DFT-PBEsol run on CuPtCo [Imm2, No. 44] finished: Poisson's ratio (Hill average) = 0.321, longitudinal speed of sound in a polycrystal = 4.938 km/s, transverse speed of sound in a polycrystal = 2.534 km/s, elastic Debye temperature = 364.6 K
rMS-RPBEl run on ZnAu2Pt [P4/mmm, No. 123] finished: formation energy = -0.26 eV/atom
optB88-vdW run on sodium ozonide [P21, No. 4], at 5 gigapascals (remark: doubtful: the cell's symmetry or starting geometry may have kept it from a lower structure) finished: density of states within about 0.2 eV of the Fermi level = 0.970 states/eV per atom
DFT (r2SCAN) run on Ba2PoTe [P4/mmm, No. 123] finished: highest zone-centre vibration of the computed cell = 94.12 cm⁻¹, energy of mixing from BaPo and BaTe in the Fm-3m structure = 3.871 meV/atom
r2SCAN+D3(BJ) run on trifluorosilane [Cmc21, No. 36] finished: volume = 13.9 Å³/atom
DFT (r2SCAN) run on lanthanum digermanide [I41/amd, No. 141], in the unit cell of LaSi2 finished: phonon-limited resistivity at 300 K = 35.8 μΩ cm; vs experimental value: unstrained LaGe2 (phase not stated): resistivity 87 μΩ cm (298 K)
hybrid DFT (HSE06) run on Rh2Ru7 [P-31m, No. 162] finished: lowest optical phonon at the zone centre (negative if imaginary) = 119.9 cm⁻¹
MACE-MPA-0 (machine-learned potential) run on Co2NiSi3P6 [C2] finished: bulk modulus = 92 GPa
DFT-PBEsol run on BaNiO3 [P63mc], +0.8% uniaxial strain along [1-100] finished: lattice constant c = 4.788 Å, density = 6.228 g/cm³, mean distance to the nearest neighbour = 2.053 Å, shortest distance from O to its first shell of neighbours = 1.866 Å, longest distance from O to its first shell of neighbours = 1.870 Å, mean transverse strain = -0.174 %; vs experimental value: unstrained BaNiO3 (P63mc): c = 4.83 Å
DFT (r2SCAN) run on ordered GaSe0.75S1.25 [P1, No. 1], (001)-plane biaxial strain: +1.2% finished: volume = 24.3 Å³/atom
DFT (r2SCAN) run on TaYN2O [Pmc21, No. 26] finished: static dielectric constant = 41.4
PET-OMAD-S+D3(BJ) (machine-learned potential) run on In2SSe2 [R-3m, No. 166] finished: volume = 22.6 Å³/atom
DFT (LDA) run on Ti6BSi2 [P-62m] finished: density of states within about 0.2 eV of the Fermi level = 0.764 states/eV per atom
DFT-PBEsol run on Mg4Na2Cs2SbAs3 [I4mm, No. 107], -3.6% (001) biaxial strain, out-of-plane dimension fixed finished: lowest optical phonon at the zone centre (negative if imaginary) = 56.87 cm⁻¹
DFT (LDA) run on Ir3CuAl8 [P422, No. 89] (remark: doubtful: the cell and its end members may not have kept one structure) finished: energy of mixing from Al2Cu and Al2Ir in the I4/mcm structure = 32.30 meV/atom
mBJ run on TlO [I4/mmm], on the lattice of InO finished: calculated band gap = 0.22 eV
DFT-PBEsol run on InAg2O4 [I41/a, No. 88] (remark: without LO-TO splitting) finished: highest zone-center phonon frequency = 554 cm-1
PET-OMAD-S (machine-learned potential) run on Na2CsP [Pmmn, No. 59] finished: bulk modulus = 15 GPa
PET-OMAD-S (machine-learned potential) run on HgGe2Sn2Te5 [Imm2, No. 44] finished: formation energy = -0.17 eV/atom
BEEF-vdW run on Mo4Sr2Si3GeC2 [I4mm, No. 107] finished: formation energy = -0.27 eV/atom
DFT (r2SCAN) run on GaCu2BTeSe3 [P1, No. 1] finished: calculated band gap = 1.12 eV
DFT-PBEsol run on ordered Ga0.4Al0.6As [Cm, No. 8], at 2 gigapascals finished: longest distance from As to its first shell of neighbours = 2.438 Å, change in volume = -2.616 %
r2SCAN+rVV10 run on PbHf3O8 [Immm, No. 71] (remark: doubtful: the cell and its end members may not have kept one structure) finished: energy of mixing from PbO2 and HfO2 in the P42/mnm structure = 20.73 meV/atom
PET-MAD-S 1.6+D3(BJ) (machine-learned potential) run on NaGeSb [P3m1] finished: volume = 26.6 Å³/atom
MACE-MPA-0 (machine-learned potential) run on LuAcS3 [Cmcm, No. 63] finished: shear modulus (Hill average) = 35.36 GPa, Young's modulus (Hill average) = 91.31 GPa, Poisson's ratio (Hill average) = 0.291, longitudinal speed of sound in a polycrystal = 4.228 km/s, transverse speed of sound in a polycrystal = 2.295 km/s, elastic Debye temperature = 262.0 K
DFT-PBEsol run on WRu5Si4 [P4/mmm] finished: formation energy = -0.59 eV/atom
hybrid DFT (HSE06) run on ordered Mg0.5Zn0.5Te [I-42d, No. 122], (110)-plane biaxial strain: -0.5% finished: lowest optical phonon at the zone centre (negative if imaginary) = 56.80 cm⁻¹
DFT (r2SCAN) run on VCu3S3Se [R3m, No. 160], -0.75% strain applied along the [11-20] axis finished: energy relative to the unstrained cell = 0.210 meV/atom, uniaxial stress, positive in tension = -0.451 GPa
DFT-PBEsol run on Rh2LaSi2N [I4/mmm, No. 139], (100)-plane biaxial strain: +3% finished: calculated band gap = 0.00 eV
DFT (LDA) run on HgAt2 [Cmc21] finished: volume = 36.9 Å³/atom
PET-OMat-S (machine-learned potential) run on HgCd5Se6 [P31m, No. 157] finished: volume = 30.1 Å³/atom
PBEsol+D3(BJ) run on Zn3CdBe4Te8 [P3m1, No. 156] (remark: doubtful) finished: mean electron effective mass = 0.14 m_e